First-principles data

rhombohedral BaTiO3 (R3m), W interstitial defect by DD-RSH-CAM (remark: the guest may have taken a host atom's site; this charge state isn't settled) -> dNN(W–O) at q = +6 1.81 Å, dNN(W–O) at q = +5 1.82 Å, dNN(W–O) at q = +3 1.85 Å, dNN(W–O) at q = +2 1.85 Å